DFT results

According to HSE, Na2Li2PaS4 (C2/m) has a calculated energy gap of 2.23 eV.
According to HSE, Sr8Sb5I (I-4) has a calculated energy gap of 1.81 eV.